Within DFT-r2SCAN, MgGa4Al3 [P4/mmm] is found to have a heat of formation of 0.04 eV/atom.

Within DFT-r2SCAN, Sc₃ZnAl₇Ge [Pmmm, orthorhombic] is found to have a heat of formation of -0.46 eV/atom.

RuAsSe [Pc, monoclinic] was studied in vdW-DF-cx, where its heat of formation equals -0.45 eV/atom.

Within r2SCAN+rVV10, HgZn3Se4 [Pmn21] is found to have a heat of formation of -0.67 eV/atom.

SrSbSe2F [Pca21] was studied in r2SCAN+rVV10, where its heat of formation equals -1.93 eV/atom.

Within r2SCAN+rVV10, chalcopyrite-ordered In₀.₅Ga₀.₅As is found to have a heat of formation of -0.39 eV/atom.

Ti₄SnTe [I4mm, tetragonal] was studied in r2SCAN+rVV10, where its heat of formation equals -0.46 eV/atom.

Within DFT-r2SCAN, takedaite (Ca₃(BO₃)₂) is found to have a heat of formation of -3.15 eV/atom. In experiments on Ca3(BO3)2 (R-3c), the formation enthalpy is -3.2309 eV/atom (298 K).

Within DFT-r2SCAN, TiMo2ZnC2 [P63/mmc] is found to have a heat of formation of -0.42 eV/atom.

Sr₃LaO₄ [P6₃/mmc, hexagonal] was studied in DFT-r2SCAN, where its heat of formation equals -2.96 eV/atom.

Within DFT-r2SCAN, InGaO₃ [R3c, rhombohedral] is found to have a heat of formation of -1.92 eV/atom.

SrGa₄ThN₆ [Cm, monoclinic] was studied in DFT-PBEsol, where its heat of formation equals -0.76 eV/atom.

Within DFT-r2SCAN, Cr₂Rh₄Ga₂Al₅ [R3̄m, rhombohedral] is found to have a heat of formation of -0.73 eV/atom.

Within DFT (LDA), RbAuZn [P-3m1] is found to have a heat of formation of -0.12 eV/atom.

Within DFT-r2SCAN, Cu₅Te₄ [P4mm, tetragonal] is found to have a heat of formation of -0.07 eV/atom.

Within r2SCANh, Bi₂Ti₂O₇ [P4₁, tetragonal] is found to have a heat of formation of -2.40 eV/atom.

Within DFT-r2SCAN, Tm15H4O15F11 [P3m1] is found to have a heat of formation of -3.83 eV/atom.

Sn₂SbO₆ [P4₂/mnm, tetragonal] was studied in r2SCAN+rVV10, where its heat of formation equals -1.72 eV/atom.

Na3As [P63/mmc] was studied in DFT-r2SCAN, where its heat of formation equals -0.55 eV/atom. Experimentally, it has a formation enthalpy of -205 kJ/mol (single crystal, 298.15 K).

HfTi₂O₆ [I4₁/amd, tetragonal] was studied in r2SCAN+rVV10, where its heat of formation equals -3.51 eV/atom.

SrNiO₃ [C2/c, monoclinic] was studied in rev-vdW-DF2, where its heat of formation equals -1.84 eV/atom.

Within DFT-r2SCAN, ZnAl₅ [P6₃/mmc, hexagonal] is found to have a heat of formation of 0.02 eV/atom.

SrAuAl₃ [I4mm, tetragonal] was studied in DFT-r2SCAN, where its heat of formation equals -0.54 eV/atom.

Within HSE06+D3, Cd₂AsI [Pmma, orthorhombic] is found to have a heat of formation of -0.26 eV/atom.